Calculated properties

| Formula | System | Functional | Result |
|---|---|---|---|
| wurtzite Al0.75Sc0.25N with Zn on 18.8% of the cation sites and compensating vacancies on 6.25% of the N sites | stress-free, one quasi-random Al27Sc12Zn9N45 cell, uniform polarization reversal through the layered hexagonal structure | DFT-PBEsol | spontaneous polarization P_s (half the switched charge along c) 98.2 μC cm⁻² |
| Gd-doped wurtzite GaN with Gd on 16.7% of cation sites | uniform switching path through layered-hexagonal, (0001) film, ε_biax = +2%, one quasirandom Ga₄₀Gd₈N₄₈ cell | DFT-r2SCAN | spontaneous polarization P_s (half the switched charge along c) 111.9 μC cm⁻² |
| Sc-doped wurtzite AlN with Sc on 20.8% of cation sites | zero stress, single Al₃₈Sc₁₀N₄₈ SQS, homogeneous polarization switching via the nonpolar h-BN-like phase | r²SCAN+rVV10 | spontaneous polarization P_s (half the switched charge along c) 120.7 μC cm⁻²; average relative displacement of anions and cations on polarization reversal 1.117 Å; Z* of an anion averaged over its travel -2.99 e |
| Mg-doped wurtzite ZnO with Mg on 16.7% of cation sites | uniform switching path through layered-hexagonal, (0001) film, ε_biax = -3%, one quasirandom Zn₄₀Mg₈O₄₈ cell | DFT-PBEsol | spontaneous polarization P_s (half the switched charge along c) 97.4 μC cm⁻² |